Relaxed structures from a DFT study of Mn on In's site at the P core of the 30° Shockley partial in InP (F-43m)

They can include metastable forms and reference structures, such as a clean host or a free molecule. Learned potentials proposed many of the starting structures, and made any amorphous part.

The defect in the dipole's cell (In287MnP288, net moment 6 μB), relaxed in r2SCAN:
576
Lattice="22.3452 -20.4671 0.9988 21.172 20.4671 -0.9253 0 0 16.707" pbc="T T T"
P 13.006 9.784 -0.404
In 27.544 7.225 -0.252
P 27.513 9.777 -0.255
In 15.433 10.626 -0.276
In 29.906 10.651 -0.34
P 15.467 13.192 -0.254
P 17.894 6.387 -0.227
P 25.141 6.374 -0.193
In 20.311 7.226 -0.19
P 20.285 9.781 -0.207
In 22.698 10.63 -0.202
P 22.703 13.185 -0.164
In 17.893 14.039 -0.175
In 25.11 14.043 -0.197
In 25.211 3.82 -0.13
P 17.967 16.599 -0.085
P 25.138 16.592 -0.115
In 20.396 17.468 -0.06
In 15.85 0.442 0.033
In 22.936 0.412 0.029
P 13.518 -0.478 0.135
In 27.993 -2.987 0.242
In 13.536 -3.029 0.288
P 30.527 -7.236 0.395
P 32.973 -3.75 0.377
In 11.171 -6.552 0.483
In 32.947 -6.337 0.488
P 11.217 -4.041 0.498
P 8.735 -7.28 0.622
In 6.35 -2.967 0.737
In 35.415 -2.948 0.841
P 6.469 -0.439 0.966
In 4.13 0.434 0.997
P 42.956 -0.44 1.095
In 40.566 0.425 1.154
P 35.629 -0.405 1.264
P 4.427 2.984 1.251
In 6.899 3.772 1.375
P 6.928 6.353 1.435
In 35.944 3.903 1.513
P 9.899 -0.581 1.605
P 35.972 6.447 1.554
In 9.356 7.191 1.624
P 11.883 2.914 1.728
P 33.535 3.136 1.705
In 31.143 7.293 1.703
P 31.131 9.834 1.73
In 11.793 10.661 1.667
In 14.284 3.817 1.846
P 14.243 6.378 1.765
P 28.761 6.389 1.831
P 16.654 9.785 1.822
In 26.312 10.634 1.84
In 28.814 3.834 1.895
P 21.524 6.376 1.906
In 16.663 7.225 1.851
In 23.933 7.225 1.897
P 23.905 9.78 1.884
In 19.074 10.631 1.88
P 19.094 13.19 1.916
P 26.31 13.185 1.875
In 21.511 14.046 1.933
P 31.286 -0.456 2.025
P 19.181 2.975 1.956
P 26.423 2.968 1.963
In 21.591 3.821 1.973
P 21.572 16.602 2.025
In 23.988 17.475 2
P 24.174 -0.445 2.115
In 12.19 0.382 2.125
In 19.341 0.425 2.137
In 26.569 0.415 2.081
In 21.948 -16.623 2.248
P 16.943 -0.426 2.184
P 19.533 -17.483 2.291
P 22.01 -14.064 2.335
In 24.431 -13.219 2.346
In 21.995 -6.395 2.341
P 21.927 -3.839 2.264
In 17.094 -2.979 2.297
In 24.339 -2.997 2.274
In 33.53 0.667 2.264
In 17.208 -13.186 2.394
P 24.447 -10.657 2.374
P 17.203 -10.635 2.423
In 19.613 -9.792 2.375
In 26.87 -9.816 2.421
P 26.857 -7.253 2.388
P 19.583 -7.237 2.357
In 14.748 -6.397 2.444
P 14.702 -3.844 2.404
P 29.234 -3.841 2.363
In 31.656 -2.973 2.41
In 29.278 -6.405 2.464
In 9.942 -3.033 2.458
P 31.727 -10.694 2.564
In 12.373 -9.81 2.564
P 12.353 -7.264 2.605
P 34.163 -7.226 2.602
In 7.534 -6.412 2.717
In 36.599 -6.409 2.824
P 7.555 -3.874 2.778
Mn 7.862 0.413 2.811
P 36.661 -3.845 2.91
In 39.111 -3.015 3.011
P 2.982 -0.437 3.098
P 39.372 -0.463 3.229
In 0.6 0.432 3.153
In 36.998 0.39 3.326
P 8.141 2.816 3.425
P 37.109 2.966 3.562
In 10.537 3.711 3.738
P 10.587 6.304 3.73
In 34.776 7.278 3.661
In 32.361 3.999 3.809
P 32.346 6.52 3.796
In 12.996 7.206 3.834
P 13.007 9.784 3.774
In 29.925 10.664 3.831
In 27.552 7.242 3.921
P 27.525 9.794 3.919
In 15.43 10.633 3.901
P 15.458 13.199 3.925
P 15.521 2.97 3.97
P 30.027 2.974 3.972
In 17.945 3.815 4.028
In 25.213 3.824 4.044
P 17.886 6.374 3.952
P 25.151 6.379 3.982
In 20.304 7.222 3.988
P 20.287 9.781 3.969
In 22.701 10.637 3.974
P 22.72 13.195 4.011
In 17.884 14.039 4.006
In 25.131 14.064 3.975
In 30.103 0.402 4.131
P 22.814 2.969 4.068
P 17.948 16.598 4.106
P 25.204 16.62 4.058
In 20.373 17.463 4.12
P 27.728 -0.458 4.208
P 20.583 -0.438 4.21
In 15.642 0.424 4.23
In 22.975 0.418 4.197
P 23.137 -17.477 4.334
In 25.57 -16.631 4.341
In 20.716 -2.99 4.347
In 18.335 -16.622 4.39
P 25.635 -14.067 4.436
In 20.805 -13.209 4.428
P 23.208 -7.246 4.437
In 18.376 -6.393 4.448
P 25.563 -3.851 4.382
P 18.316 -3.84 4.378
In 27.981 -3.003 4.426
P 13.207 -0.433 4.355
P 18.393 -14.062 4.47
In 28.064 -13.224 4.504
P 28.092 -10.656 4.521
P 20.815 -10.649 4.461
In 16.003 -9.794 4.523
In 23.231 -9.805 4.458
P 15.974 -7.245 4.515
In 25.627 -6.409 4.465
In 13.461 -2.981 4.47
P 13.602 -10.65 4.618
In 30.518 -9.809 4.632
P 30.531 -7.231 4.572
P 32.987 -3.745 4.553
In 11.106 -6.34 4.662
In 32.951 -6.334 4.664
P 11.042 -3.753 4.668
P 8.731 -7.255 4.793
In 6.439 -2.93 4.902
P 6.767 -0.388 4.924
In 35.451 -2.989 5.006
In 4.334 0.415 5.131
In 33.568 0.66 5.2
P 42.885 -0.444 5.284
P 35.813 -0.469 5.438
In 40.503 0.43 5.361
P 4.459 2.979 5.416
In 6.912 3.807 5.443
P 6.934 6.375 5.593
In 35.965 3.905 5.665
P 35.979 6.448 5.735
In 9.364 7.197 5.784
In 11.795 10.665 5.841
P 11.832 2.888 5.917
P 33.568 3.112 5.858
P 14.229 6.357 5.946
In 31.137 7.302 5.905
P 31.129 9.841 5.912
In 14.258 3.789 6.032
In 28.806 3.839 6.042
P 28.756 6.394 6.005
In 16.653 7.213 6.027
P 16.649 9.776 5.996
In 26.31 10.627 6.015
P 19.187 2.974 6.128
P 26.417 2.968 6.139
In 21.597 3.82 6.147
P 21.526 6.375 6.08
In 23.935 7.223 6.069
P 23.903 9.777 6.059
In 19.071 10.625 6.054
P 19.097 13.184 6.088
P 26.3 13.178 6.056
In 21.513 14.045 6.103
In 23.992 17.483 6.149
P 31.457 -0.395 6.197
P 21.578 16.603 6.189
P 16.962 -0.436 6.276
P 24.154 -0.448 6.31
In 19.355 0.424 6.269
In 26.542 0.415 6.288
In 21.935 -16.618 6.426
P 19.519 -17.48 6.47
P 22.005 -14.059 6.512
In 24.425 -13.208 6.518
P 24.448 -10.647 6.549
P 19.581 -7.237 6.541
In 21.994 -6.396 6.522
P 14.704 -3.855 6.527
P 21.925 -3.841 6.45
P 29.256 -3.822 6.537
In 17.095 -2.987 6.452
In 24.336 -2.999 6.456
In 17.213 -13.185 6.571
P 17.204 -10.633 6.608
In 19.614 -9.792 6.555
In 26.872 -9.806 6.599
P 26.865 -7.242 6.565
In 14.754 -6.407 6.601
In 29.289 -6.39 6.64
In 31.679 -2.93 6.579
In 12.086 0.404 6.553
P 31.729 -10.69 6.739
In 12.373 -9.814 6.697
P 12.354 -7.269 6.688
P 34.162 -7.223 6.781
In 7.526 -6.435 6.899
In 9.923 -3.093 6.905
In 36.596 -6.406 7.011
P 7.522 -3.893 6.985
P 36.647 -3.842 7.115
In 39.091 -2.996 7.198
P 3.007 -0.423 7.181
In 7.648 0.427 7.19
In 0.617 0.434 7.272
P 39.296 -0.439 7.443
In 36.911 0.466 7.573
P 8.084 2.95 7.585
P 9.916 -0.623 7.734
P 37.1 3.014 7.752
In 34.763 7.289 7.836
In 10.548 3.729 7.937
P 10.573 6.315 7.907
P 13.006 9.784 7.949
In 32.359 3.904 7.96
P 32.356 6.454 7.963
In 12.991 7.208 8.011
In 29.906 10.65 8.011
P 15.552 2.974 8.141
P 29.999 3.001 8.14
P 17.893 6.387 8.127
In 27.544 7.225 8.101
P 20.285 9.781 8.146
P 27.513 9.777 8.097
In 15.433 10.626 8.076
P 15.467 13.192 8.099
In 30.184 0.46 8.244
P 22.809 2.965 8.248
In 17.962 3.834 8.199
In 25.211 3.82 8.223
P 25.141 6.373 8.16
In 20.311 7.226 8.163
In 22.698 10.63 8.151
P 22.701 13.185 8.189
In 17.893 14.04 8.177
In 25.108 14.04 8.153
P 25.131 16.592 8.235
P 17.966 16.599 8.269
In 20.394 17.469 8.292
P 20.533 -0.434 8.394
P 27.796 -0.438 8.363
In 15.85 0.44 8.384
In 22.936 0.412 8.382
P 23.144 -17.476 8.5
In 25.574 -16.622 8.493
In 20.698 -2.986 8.524
P 13.514 -0.48 8.482
In 18.339 -16.615 8.575
P 18.396 -14.057 8.649
P 25.634 -14.061 8.603
In 20.807 -13.206 8.608
P 20.82 -10.647 8.639
In 23.236 -9.802 8.637
P 23.216 -7.243 8.614
In 18.362 -6.389 8.626
In 25.634 -6.401 8.641
P 18.292 -3.833 8.556
P 25.577 -3.842 8.557
In 13.543 -3.033 8.64
In 27.994 -2.987 8.596
In 28.065 -13.23 8.672
P 28.091 -10.66 8.696
In 15.986 -9.791 8.701
P 15.954 -7.236 8.695
P 30.528 -7.234 8.749
P 32.973 -3.748 8.731
P 13.574 -10.625 8.794
In 30.518 -9.812 8.807
In 11.174 -6.562 8.832
In 32.947 -6.336 8.841
P 11.222 -4.049 8.838
P 8.735 -7.279 8.968
In 6.351 -3.002 9.086
In 35.416 -2.948 9.195
P 6.396 -0.442 9.226
In 4.061 0.461 9.344
P 42.954 -0.439 9.446
In 40.563 0.426 9.507
P 35.63 -0.405 9.618
P 4.408 2.999 9.602
In 6.865 3.822 9.66
P 6.921 6.383 9.781
In 35.945 3.903 9.866
P 35.972 6.447 9.908
P 9.969 -0.637 9.978
In 9.359 7.195 9.971
In 11.794 10.662 10.019
P 11.889 2.919 10.071
P 33.535 3.137 10.059
P 14.242 6.38 10.118
In 31.143 7.292 10.056
P 31.13 9.834 10.082
In 14.296 3.82 10.198
In 28.814 3.834 10.248
P 28.761 6.389 10.184
In 16.665 7.225 10.205
In 23.933 7.224 10.25
P 16.653 9.785 10.176
P 23.904 9.779 10.237
In 19.073 10.631 10.233
In 26.311 10.63 10.193
P 26.306 13.183 10.227
P 19.182 2.974 10.308
P 26.423 2.968 10.316
In 21.592 3.821 10.325
P 21.524 6.375 10.259
P 19.093 13.19 10.27
In 21.509 14.045 10.287
P 31.287 -0.455 10.379
In 26.569 0.415 10.435
P 21.568 16.602 10.378
In 23.983 17.469 10.351
P 16.944 -0.428 10.535
P 24.174 -0.445 10.468
In 12.238 0.406 10.489
In 19.343 0.425 10.488
P 19.532 -17.483 10.645
In 21.945 -16.621 10.599
P 21.927 -3.839 10.618
In 17.099 -2.98 10.65
In 24.339 -2.997 10.628
In 33.531 0.667 10.617
P 22.008 -14.062 10.688
In 17.208 -13.186 10.748
In 24.428 -13.216 10.697
P 24.446 -10.654 10.728
In 19.613 -9.792 10.728
P 26.857 -7.25 10.743
P 19.583 -7.237 10.71
In 21.995 -6.395 10.694
P 29.234 -3.841 10.717
P 17.203 -10.635 10.777
In 26.868 -9.813 10.776
In 14.751 -6.402 10.796
In 29.279 -6.404 10.818
P 14.707 -3.847 10.755
In 9.96 -3.101 10.822
In 31.656 -2.973 10.763
P 31.727 -10.692 10.918
In 12.375 -9.815 10.915
P 12.356 -7.269 10.956
P 34.163 -7.225 10.956
In 7.534 -6.432 11.069
P 7.558 -3.884 11.128
In 36.599 -6.409 11.177
In 7.818 0.427 11.161
P 36.661 -3.845 11.264
In 39.111 -3.015 11.364
P 2.97 -0.44 11.453
In 0.585 0.433 11.51
P 39.372 -0.463 11.584
In 36.998 0.391 11.68
P 8.134 2.927 11.74
P 37.109 2.967 11.916
In 34.776 7.278 12.014
In 10.591 3.715 12.104
P 10.583 6.304 12.084
P 32.345 6.521 12.149
P 13.005 9.782 12.128
In 32.361 3.999 12.163
In 12.998 7.205 12.189
In 29.925 10.661 12.185
P 15.524 2.969 12.324
P 30.026 2.974 12.326
P 17.886 6.373 12.305
P 25.151 6.378 12.335
In 20.304 7.222 12.341
In 27.552 7.241 12.275
P 20.286 9.78 12.322
P 27.524 9.793 12.273
In 15.43 10.632 12.255
In 22.7 10.634 12.328
P 15.457 13.198 12.279
In 25.127 14.054 12.331
P 22.814 2.968 12.422
In 17.948 3.815 12.381
In 25.213 3.824 12.398
P 22.716 13.192 12.365
In 17.884 14.038 12.361
P 25.193 16.612 12.411
In 22.975 0.417 12.55
In 30.102 0.403 12.484
P 17.947 16.597 12.46
In 20.372 17.463 12.476
P 27.728 -0.457 12.561
P 20.583 -0.438 12.563
In 15.655 0.423 12.587
P 23.132 -17.476 12.688
In 18.335 -16.622 12.745
In 25.559 -16.62 12.698
P 25.563 -3.851 12.736
P 18.316 -3.84 12.732
In 20.717 -2.99 12.701
P 13.221 -0.437 12.714
P 18.393 -14.061 12.824
P 25.63 -14.06 12.791
In 20.805 -13.208 12.783
P 20.814 -10.649 12.816
In 23.231 -9.805 12.814
P 23.208 -7.246 12.791
In 18.377 -6.393 12.802
In 25.627 -6.409 12.821
In 13.472 -2.987 12.823
In 27.98 -3.003 12.78
In 28.058 -13.22 12.863
P 28.091 -10.654 12.876
In 16.003 -9.795 12.877
P 15.974 -7.246 12.869
P 30.53 -7.231 12.926
P 32.987 -3.745 12.907
P 13.601 -10.65 12.973
In 30.518 -9.809 12.987
In 11.113 -6.358 13.019
In 32.951 -6.335 13.018
P 11.057 -3.772 13.032
P 8.732 -7.257 13.149
In 6.438 -2.994 13.262
In 35.451 -2.99 13.36
P 6.736 -0.439 13.356
In 4.295 0.419 13.492
P 42.885 -0.445 13.645
In 33.568 0.66 13.556
In 40.502 0.43 13.718
P 35.812 -0.47 13.792
P 4.448 2.976 13.769
In 6.892 3.802 13.837
P 6.934 6.37 13.946
In 35.965 3.905 14.019
P 35.978 6.448 14.09
In 9.365 7.193 14.146
P 33.568 3.113 14.212
In 11.794 10.663 14.196
P 11.84 2.882 14.281
P 14.229 6.357 14.3
In 31.137 7.302 14.259
P 16.649 9.776 14.35
P 31.128 9.841 14.267
In 14.266 3.789 14.388
In 28.805 3.84 14.395
P 21.526 6.375 14.434
P 28.756 6.394 14.359
In 16.653 7.213 14.381
In 23.935 7.223 14.423
P 23.903 9.776 14.413
In 19.071 10.624 14.408
In 26.309 10.625 14.37
P 19.097 13.184 14.442
P 26.3 13.176 14.411
P 19.188 2.974 14.483
P 26.416 2.968 14.492
In 21.597 3.821 14.501
In 21.513 14.044 14.459
P 21.578 16.601 14.543
In 23.992 17.478 14.512
P 16.966 -0.436 14.634
P 31.456 -0.396 14.551
In 19.358 0.424 14.623
In 26.542 0.416 14.641
P 24.154 -0.447 14.664
P 19.519 -17.48 14.825
In 21.935 -16.618 14.784
P 21.924 -3.84 14.805
In 17.096 -2.987 14.807
In 24.335 -2.999 14.81
P 22.004 -14.059 14.867
In 17.212 -13.184 14.925
In 24.424 -13.208 14.879
P 24.448 -10.648 14.905
In 19.614 -9.792 14.91
P 19.581 -7.236 14.896
P 26.866 -7.245 14.92
In 21.993 -6.396 14.876
P 14.706 -3.856 14.885
P 29.256 -3.823 14.89
In 31.678 -2.931 14.933
In 12.091 0.39 14.909
P 17.203 -10.633 14.962
In 26.873 -9.81 14.959
In 14.754 -6.407 14.956
In 29.288 -6.39 14.995
P 31.728 -10.694 15.093
In 12.373 -9.816 15.054
P 12.356 -7.271 15.051
P 34.162 -7.225 15.134
In 7.528 -6.442 15.259
In 9.928 -3.098 15.261
In 36.595 -6.407 15.365
P 7.528 -3.903 15.353
P 36.647 -3.842 15.469
In 39.091 -2.997 15.553
P 3.014 -0.431 15.551
In 0.625 0.432 15.633
In 7.661 0.426 15.621
P 39.295 -0.44 15.798
In 36.91 0.465 15.928
P 8.088 2.952 15.951
P 9.933 -0.632 16.067
P 37.1 3.014 16.106
In 34.763 7.29 16.19
In 10.555 3.725 16.306
In 32.359 3.904 16.314
P 10.574 6.312 16.265
P 32.356 6.455 16.317
In 12.99 7.207 16.367
P 15.552 2.976 16.499
P 29.998 3.001 16.493
In 30.183 0.46 16.597
P 22.809 2.965 16.602
In 17.961 3.834 16.554
P 20.533 -0.434 16.749
P 27.795 -0.438 16.716
P 23.148 -17.478 16.855
In 18.339 -16.615 16.93
In 25.581 -16.629 16.868
P 18.292 -3.832 16.912
P 25.576 -3.842 16.911
In 20.698 -2.986 16.879
P 18.395 -14.057 17.003
P 25.638 -14.068 16.958
In 20.807 -13.206 16.963
In 28.072 -13.246 17.041
P 20.82 -10.647 16.993
In 23.236 -9.802 16.992
P 23.216 -7.243 16.968
In 18.361 -6.388 16.981
In 25.634 -6.401 16.995
P 28.094 -10.673 17.052
In 15.986 -9.789 17.055
P 15.953 -7.235 17.051
P 13.574 -10.625 17.15
In 30.517 -9.815 17.163
